At the HSEsol level, Ag2MgSiSe4 in I-42m, tetragonal shows a magnetic moment of 0.0 μB per atom.
According to r2SCANh, Y2MgZrO6 in P2_1/c, monoclinic has an electronic permittivity of 3.93, a lowest optical vibration at Γ of 91 cm⁻¹ and a highest vibration at Γ, with the longitudinal shift of 706 cm⁻¹.
At the r2SCAN level, Sc4Sn3O12 in P-1, triclinic shows a calculated band gap of 3.8 eV.
At the r2SCAN level, CaLa2O2 in I4/mmm, tetragonal shows a formation energy of -2.4 eV per atom.